LuPd5As (P4/mmm, No. 123); r2SCAN meta-GGA; real part of the relative permittivity at 633 nm -2.1; imaginary dielectric function ε_2(633 nm) 31
Pd4Au3Bi2 (C2/m, No. 12); r2SCAN meta-GGA; real part of the relative permittivity at 633 nm -5.7; imaginary dielectric function ε_2(633 nm) 18
Sc4Pt3 (R-3m, No. 166); r2SCAN meta-GGA; real part of the relative permittivity at 633 nm -5.9; imaginary dielectric function ε_2(633 nm) 14
ZrRh6Si4 (P-6m2, No. 187); r2SCAN meta-GGA; real part of the relative permittivity at 633 nm 5.6; imaginary dielectric function ε_2(633 nm) 21
RhInSn (I4/mmm, No. 139); r2SCAN meta-GGA; real part of the relative permittivity at 633 nm 0.80; imaginary dielectric function ε_2(633 nm) 14
CaCo2C2 (I4/mmm); r2SCAN meta-GGA; real part of the relative permittivity at 633 nm 3.4; imaginary dielectric function ε_2(633 nm) 20
ordered Ba0.5Sr0.5Mg (P4/mmm, No. 123); r2SCAN meta-GGA; real part of the relative permittivity at 633 nm -2.1; imaginary dielectric function ε_2(633 nm) 12
Hf6CoSi2 (P-62m, No. 189); r2SCAN meta-GGA; real part of the relative permittivity at 633 nm 1.1; imaginary dielectric function ε_2(633 nm) 21
Fe5Ni2 (I4/mmm, No. 139); r2SCAN meta-GGA; real part of the relative permittivity at 633 nm -5.3; imaginary dielectric function ε_2(633 nm) 23
NiRh4CuGa2 (P4/mmm, No. 123); r2SCAN meta-GGA; real part of the relative permittivity at 633 nm -4.5; imaginary dielectric function ε_2(633 nm) 25
Y3PbC (Pm-3m, No. 221); r2SCAN meta-GGA; real part of the relative permittivity at 633 nm 6.1; imaginary dielectric function ε_2(633 nm) 17
L12 Pd3Pt (Pm-3m); r2SCAN meta-GGA; real part of the relative permittivity at 633 nm -20; imaginary dielectric function ε_2(633 nm) 20
LaNi2B2C (I4/mmm); r2SCAN meta-GGA; real part of the relative permittivity at 633 nm 7.0; imaginary dielectric function ε_2(633 nm) 23
Ca3Au2In (P4/mmm); r2SCAN meta-GGA; real part of the relative permittivity at 633 nm -6.8; imaginary dielectric function ε_2(633 nm) 5.0
CaAg2Zn (Cmcm); r2SCAN meta-GGA; real part of the relative permittivity at 633 nm -17; imaginary dielectric function ε_2(633 nm) 9.7
ordered Ba0.5Sr0.5Sn2 (P2/m, No. 10); r2SCAN meta-GGA; real part of the relative permittivity at 633 nm 15; imaginary dielectric function ε_2(633 nm) 20